Simulation summary

| Crystal | Space group | Case | Method | Remark | Result |
|---|---|---|---|---|---|
| Ni$_2$Al$_3$ | No. 164 | Ru$_\text{i}$–v$_\text{Al}$, vacancy on the 1a Al site, in a hole beside the vacant site | RPBE + defect scattering theory | not checked against measurements | residual resistivity in the dilute limit (averaged over directions) 30.0 μΩ cm per at.% |
| Pd2Al3 | P-3m1 | N at a vacancy of Pd near Pd on Al's site, replacing one 1a Al atom | PBEsol + defect scattering theory | not checked against measurements; probably only metastable against splitting into two defects | residual resistivity in the dilute limit (averaged over directions) 40.2 μΩ cm per at.% |
| Ni$_2$Si | No. 62 | C$_\text{i}$–v$_\text{Ni}$, Ni vacancy (4c, nearest neighbour Si at 2.32 Å) | PBEsol + defect scattering theory | not checked against measurements | residual resistivity in the dilute limit (averaged over directions) 24.7 μΩ cm per at.% |
| ZrSi$_2$ | No. 63 | H$_\text{i}$–v$_\text{Zr}$ | LAK + defect scattering theory | not checked against measurements | residual resistivity in the dilute limit (averaged over directions) 37.0 μΩ cm per at.% |
| Pt$_2$Si | No. 139 | rearranged configuration of C initially on the Pt site | r2SCAN + defect scattering theory | not checked against measurements; a host atom left its site as it relaxed | residual resistivity in the dilute limit (averaged over directions) 20.5 μΩ cm per at.%; residual resistivity in the dilute limit (along a) 25.8 μΩ cm per at.%; residual resistivity in the dilute limit (along c) 9.83 μΩ cm per at.% |
| Al$_3$Ni | No. 62 | N$_\text{i}$–v$_\text{Ni}$ | r2SCAN + defect scattering theory | not checked against measurements | residual resistivity in the dilute limit (averaged over directions) 43.3 μΩ cm per at.%; residual resistivity in the dilute limit (along a) 47.0 μΩ cm per at.%; residual resistivity in the dilute limit (along b) 34.1 μΩ cm per at.%; residual resistivity in the dilute limit (along c) 48.7 μΩ cm per at.% |
| Al$_5$Mo | No. 167 | rearranged configuration of C initially on the Mo site | PBEsol + defect scattering theory | not checked against measurements; a host atom left its site as it relaxed; another form has nearly the same energy | residual resistivity in the dilute limit (averaged over directions) 78.0 μΩ cm per at.% |
| Nb3Al | Pm-3n | O at a vacancy of Nb near Nb on Al's site | r2SCAN + defect scattering theory | not checked against measurements; the lattice has imaginary phonons in one or more functionals; may not be converged with the cell's size; may depend on the cell's size | residual resistivity in the dilute limit 58.5 μΩ cm per at.% |